First-principles data

At the SevenNet-l3i5 (machine-learned potential) level, NiCa₂N₂ in I4/mmm shows a ΔHf of -0.68 eV/atom.
According to HSE06, Al₅Rh₄Ru in P4/mmm (remark: doubtful: it includes the strain energy of another functional's geometry) has a ΔHf of -1.29 eV/atom.
At the SOGGA level, HgV2O6 in Amm2 shows a ΔHf of -1.80 eV/atom.
At the r2SCAN+rVV10 level, BiZnMgK₃O₆ in C2 (remark: doubtful: it includes the strain energy of another functional's geometry) shows a ΔHf of -1.76 eV/atom.